When CH3N(CH)CH2/Mo(110) is calculated with rev-vdW-DF2, the net Bader charge of the adsorbate is -0.96 e, the work-function difference between the surface with and without the adsorbate, one adsorbate per 1.12 nm² is -0.77 eV and the largest harmonic frequency of the adsorbed species is 3037 cm-1.
When MoF6 on hydroxyl-covered rutile SnO2 (110) with μ1-OH and bridging OH densities of 4.7 and 4.7 nm⁻², respectively (adsorbed without dissociation, 0.78/nm²) is calculated with r2SCAN+rVV10, the net Bader charge of the adsorbate is -0.28 e and the change in vacuum level on adsorption is 0.77 eV.
We ran rev-vdW-DF2 on Ni(CH3N(CH3)CH2C(CH3)O)(ads) on Ni(111) and found that its net Bader charge of the adsorbate is 0.37 e, its work-function difference between the surface with and without the adsorbate, one adsorbate per 0.85 nm² is -2.21 eV and its largest harmonic frequency of the adsorbed species is 3055 cm-1.
We ran r2SCAN+rVV10 on ZnMe2 adsorbed on Si(111), with one H on each top Si atom (adsorbed without dissociation, 0.87/nm²) and found that its net Bader charge of the adsorbate is -0.01 e and its change in vacuum level on adsorption is 0.06 eV.
We ran rev-vdW-DF2 on CH3N(CH)CCHN(CH2)CH2 adsorbed at the Ni-terminated (100) face of δ-Ni2Si, with axes b < a < c and found that its net Bader charge of the adsorbate is -0.65 e, its work-function difference between the surface with and without the adsorbate, one adsorbate per 1.05 nm² is -1.20 eV and its largest harmonic frequency of the adsorbed species is 3058 cm-1.
We ran rev-vdW-DF2 on Ir(C2H4)(CO)3/Ir(111) (remark: a ligand is bound by another atom than usual; some starts fell apart, so it may be short-lived) and found that its net Bader charge of the adsorbate is -0.43 e, its work-function difference between the surface with and without the adsorbate, one adsorbate per 1.03 nm² is -0.28 eV and its largest harmonic frequency of the adsorbed species is 3137 cm-1.
When tmm adsorbed on Ru(10-15) (tmm: trimethylenemethane) is calculated with rev-vdW-DF2, the net Bader charge of the adsorbate is -0.42 e, the work-function difference between the surface with and without the adsorbate, one adsorbate per 1.35 nm² is -0.31 eV and the largest harmonic frequency of the adsorbed species is 3053 cm-1.
When EtOH adsorbed on bare amorphous InGaZnO4 (adsorbed without dissociation, 0.86/nm²) is calculated with r2SCAN+rVV10 (remark: one small patch, and a learned potential made the glass), the net Bader charge of the adsorbate is 0.04 e and the change in vacuum level on adsorption is -0.80 eV.
When N2H4 adsorbed on 4H-SiC(0001), with one OH on each top Si atom (coverage 1.02 per nm², intact) is calculated with r2SCAN+rVV10 (remark: an idealized termination), the net Bader charge of the adsorbate is 0.09 e and the change in vacuum level on adsorption is -0.31 eV.
When atomic oxygen adsorbed on Al-terminated Al3Ta(110) is calculated with rev-vdW-DF2, the net Bader charge of the adsorbate is -1.63 e, the work-function difference between the surface with and without the adsorbate, one adsorbate per 1.4 nm² is 0.02 eV and the largest harmonic frequency of the adsorbed species is 598 cm-1.
We ran rev-vdW-DF2 on Ru(C2H5)Cl(CO)3(ads) on RuAl(100) with Al termination (remark: some starts fell apart, so it may be short-lived) and found that its net Bader charge of the adsorbate is -2.13 e, its work-function difference between the surface with and without the adsorbate, one adsorbate per 1.61 nm² is 0.91 eV and its largest harmonic frequency of the adsorbed species is 3032 cm-1.
When RhH(PF3)4 adsorbed on Rh(111) already carrying 5.1 P adatoms per square nanometre (1.57 nm² of surface per periodic cell) is calculated with rev-vdW-DF2, the net Bader charge of the adsorbate is -0.08 e, the Δφ on adsorption is -0.01 eV and the largest harmonic frequency of the adsorbed species is 1976 cm-1.
When Ni(cyclo[CCHCHCHCH])Cp adsorbed on Ni/Si-terminated NiSi(111) is calculated with rev-vdW-DF2, the net Bader charge of the adsorbate is -1.81 e, the work-function difference between the surface with and without the adsorbate, one adsorbate per 1.54 nm² is -0.73 eV and the largest harmonic frequency of the adsorbed species is 3126 cm-1.
We ran rev-vdW-DF2 on Mo(HI)NI3 adsorbed on Mo/N-terminated β-Mo2N(001) (remark: a bond is so stretched that an adsorbate may be little more than its pieces; close to its periodic image, so may depend on the cell's size; some starts fell apart, so it may be short-lived) and found that its net Bader charge of the adsorbate is -1.00 e, its work-function difference between the surface with and without the adsorbate, one adsorbate per 1.08 nm² is -0.52 eV and its largest harmonic frequency of the adsorbed species is 2033 cm-1.
We ran r2SCAN+rVV10 on Ru(EtCp)2 adsorbed on Si0.5Ge0.5(100), with OH on each dimer's Si and H on its Ge, on alternate sides of the row (adsorbed without dissociation, 0.82/nm²) (remark: one random arrangement of the alloy) and found that its net Bader charge of the adsorbate is 0.06 e and its change in vacuum level on adsorption is -0.40 eV.
When MoCl5 on clean monoclinic ZrO2(-111) (adsorbed without dissociation, 0.75/nm²) is calculated with r2SCAN+rVV10 (remark: at best metastable, as a reacted form is lower in r2SCAN+rVV10), the net Bader charge of the adsorbate is -0.45 e, the change in vacuum level on adsorption is 0.82 eV and the adsorbate magnetic moment, Hirshfeld spin analysis, magnitude is 1.03 μ_B.
When Ti(HCl)Cp(NH)Cl adsorbed on N/Ti-terminated TiN(100) is calculated with rev-vdW-DF2 (remark: some starts fell apart, so it may be short-lived), the net Bader charge of the adsorbate is -0.25 e, the work-function difference between the surface with and without the adsorbate, one adsorbate per 1.07 nm² is 1.04 eV and the largest harmonic frequency of the adsorbed species is 3445 cm-1.
We ran r2SCAN+rVV10 on RuCp2 adsorbed on fluorinated anatase TiO2(101), with 5.2 terminal F and 5.2 bridging F per nm² (adsorbed without dissociation, 0.86/nm²) (remark: the gap nearly closes, so it's sensitive to the cell and method) and found that its net Bader charge of the adsorbate is 0.53 e, its change in vacuum level on adsorption is -1.98 eV and its adsorbate magnetic moment, Hirshfeld spin analysis, magnitude is 0.49 μ_B.
When CHCHCHCHCO/Co(0001) is calculated with rev-vdW-DF2, the net Bader charge of the adsorbate is -1.18 e, the work-function difference between the surface with and without the adsorbate, one adsorbate per 0.85 nm² is -0.72 eV and the largest harmonic frequency of the adsorbed species is 3070 cm-1.
When HCO/Pt(111) is calculated with rev-vdW-DF2, the net Bader charge of the adsorbate is 0.02 e, the work-function difference between the surface with and without the adsorbate, one adsorbate per 1.29 nm² is -0.08 eV and the largest harmonic frequency of the adsorbed species is 2801 cm-1.
We ran rev-vdW-DF2 on CH2C on Si-terminated MnP-type RhSi(011), axes b < a < c and found that its net Bader charge of the adsorbate is -1.51 e, its work-function difference between the surface with and without the adsorbate, one adsorbate per 1.58 nm² is -0.16 eV and its largest harmonic frequency of the adsorbed species is 2997 cm-1.
When CH3CCHCCH3 adsorbed on Co/Si-terminated CoSi2(110) is calculated with rev-vdW-DF2, the net Bader charge of the adsorbate is -1.50 e, the work-function difference between the surface with and without the adsorbate, one adsorbate per 1.21 nm² is -0.60 eV and the largest harmonic frequency of the adsorbed species is 2986 cm-1.
When PhSH adsorbed on bare α-MoO3(010) (coverage 0.77 per nm², intact) is calculated with r2SCAN+rVV10 (remark: the gap nearly closes, so it's sensitive to the cell and method), the net Bader charge of the adsorbate is 0.24 e and the change in vacuum level on adsorption is -0.58 eV.
We ran r2SCAN+rVV10 on TiCl4 adsorbed on GaN(10-10), with one OH on each top Ga and one H on each top N (coverage 1.01 per nm², intact) and found that its net Bader charge of the adsorbate is -0.15 e and its change in vacuum level on adsorption is 1.15 eV.